Simulation summary

HfZrO4 (Pc), F on O's site, polar orthorhombic phase, Hf and Zr in alternate (001) planes, charge 0, spin 1/2, on the O site with 1 Hf and 2 Zr at a mean 2.11 Å, about C1 symmetry, nucleus: O with 2 Hf at 2.13 to 2.18 Å and 2 Zr at 2.14 to 2.18 Å, 2.18 Å from the atom with the most spin by DD-PBE0 on HSE06 geometries → Fermi contact hyperfine coupling a<sub>iso</sub> of ¹⁷O -1.60 MHz, anisotropic ¹⁷O hyperfine coupling constant b (A∥ = a + 2b) -6.48 MHz, e²qQ/h for ¹⁷O -0.77 MHz, Voronoi atomic spin population ρ 0.079 electrons